DFT results

compound	space group	case	theory	remark	result	measured
W(110) (clean surface)	-	reaction OctPO3H2 → C8H18O3P* + H* (by C-H scission; OctPO3H2 = octylphosphonic acid), 1.48 nm² supercell	rev-vdW-DF2//r²SCAN+rVV10	not checked against measurements	reaction energy with the products still adsorbed and the surface annealed, referenced to the separated reactants -2.50 eV	-
wurtzite AlN with Sc on 33.3% of the cation sites	-	(0001) film at +3% biaxial strain, one quasi-random Al32Sc16N48 cell, single domain	r2SCAN meta-GGA	not checked against measurements; functionals disagree widely	stress-form piezoelectric constant (e33) 3.57 C m⁻²	-
4H-carborundum	P6₃mc, hexagonal	Bi on the Si site, 4H polytype, +1 charge state at the silicon h site	r2SCAN meta-GGA	-	Bi displacement from the ideal lattice site 0.01 Å	-
magnesium aluminium oxide spinel	-	Cu on the Mg site	r2SCAN meta-GGA	-	nearest-neighbor Cu-O distance (charge state +2) 1.87 Å; Cu off-site displacement, q = +2 0.01 Å; nearest-neighbor Cu-O distance (charge state +1) 1.89 Å; Cu off-site displacement, q = +1 0.05 Å; nearest-neighbor Cu-O distance (charge state 0) 1.93 Å; Cu off-site displacement, q = 0 0.01 Å	-
dissociation of adsorbed CH₂NCH₂ into CH₂NCH* and H* on Si-terminated t-MoSi₂(112) (tetragonal)	-	-	harmonic transition-state theory on RPBE//rev-vdW-DF2	-	decadic logarithm of the forward rate coefficient in s⁻¹ at 200 °C 1.0; decadic logarithm of the forward rate coefficient in s⁻¹ at 300 °C 3.1; decadic logarithm of the forward rate coefficient in s⁻¹ at 400 °C 4.6; 300 °C reverse rate constant per site at unit coverages, log10(k/s⁻¹) 4.9	-
reaction Al(hfac)* → Al* + hfac* on Ru(0001)	-	hfac: hexafluoroacetylacetonate	r²SCAN+rVV10//rev-vdW-DF2	the same calculation in rev-vdW-DF2 missed its lab check	activation energy from the adsorbed reactant 1.59 eV	-
isolated Si adatom on C49-phase TiSi₂(001) with mixed Si/Ti termination	-	bulk-truncated surface	RPBE	not checked against measurements; this ideal face wouldn't be stable in equilibrium	effective formation energy (stoichiometric bulk reference, 300 °C) -0.54 eV	-
the reaction Co(cyclo[C(CHCH3)CHCHCHCH])(EtCp)* → Co(EtCp)* + cyclo[C(CHCH3)CHCHCHCH]* on Al/Co-terminated CoAl(110)	-	-	rev-vdW-DF2	this method puts whole depositions too far uphill	ΔrE for separately adsorbed species -1.03 eV	-
zinc-blende gallium monoarsenide	F4̄3m, cubic	Ag on the Ga site	r²SCAN with HSE06 band edges	spin-orbit coupling matters here, and is left out; less sure for a partly filled d or f shell	(1−/2−) CTL above the VBM 0.63 eV; (1−/2−) CTL below the CBM 0.73 eV	GaAs (F-43m): defect level above the valence band = 0.238 eV (for Ag, acceptor, second of two levels)
gas-phase reaction AlH2(iPr-amd) → AlH(iPr-amd) + H	-	iPr-amd: N,N'-diisopropylacetamidinate	a collision-limit estimate on PBE0-D3(BJ) with Lindemann falloff	not checked against measurements	log10 of the upper limit to the rate constant in s⁻¹ at 300 °C in 100 Pa of N₂ -14.9	-
indium gallium zinc oxide	P2/m, monoclinic	In-on-Zn antisite, Ga and Zn ordered in rows, charge +1, atom: In with 5 O at 2.05 to 2.25 Å, part of the defect	r2SCAN meta-GGA	-	In Bader charge q (ground state) 1.90 e	-
Mo(110) with half a monolayer of O adsorbed at three-fold hollows in a (2×1) pattern	-	O atom (bonded to H and C, and to 2 Mo of the surface) of intact adsorbed iPrOH, adsorbed at an areal density of 0.89/nm²	r²SCAN ΔSCF on r²SCAN+rVV10 geometries	-	binding energy Eb of the oxygen 1s level with respect to the Fermi energy after calibration to one experimental line 533.61 eV	-
TiBr₄ on clean Rh(111)	-	1.01 intact molecules per nm²	rev-vdW-DF2	partly dissociated, with a bond stretched by over 18%	shortest Ti_ads–Rh_surf bond distance 2.21 Å	-
the gas-phase reaction Mg(OiPr)2 + NH3 → Mg(NH2)(OiPr) + iPrOH	-	-	PBE0-D3(BJ)	-	size of the imaginary frequency along the reaction coordinate at the transition state 378 cm-1; breaking N-H bond length in the transition state 1.498 Å; breaking Mg-O bond length in the transition state 1.975 Å; O···H separation in the TS structure for the nascent bond 1.090 Å; Mg···N separation in the TS structure for the nascent bond 2.012 Å	-
rutile-phase TiO₂	-	(001) film strained to 50% of the lattice mismatch with RhO₂, space group P42/mnm, ideal rutile axes with a ≤ b	DFT (PBEsol)	the same calculation in PBEsol on the r2SCAN+rVV10 structure missed its lab check	ion-clamped dielectric constant in the a direction 7.50; bb component of the electronic dielectric tensor 7.50; clamped-ion dielectric constant in the c direction 8.76	-
hydroxyl-covered (0001) face of alpha-Al₂O₃ with 15.3 bridged OH groups/nm²	-	band of the symmetric C-H stretch of CH3 bonded to Si (3 modes per cell) at the reacting site after the step O-H* + SiMe3(NMe2) → O-SiMe3* + HNMe2, cell area 1.4 nm²	DFT (PBEsol)	the product may have lower forms	average length of the stretching bonds 1.105 Å	-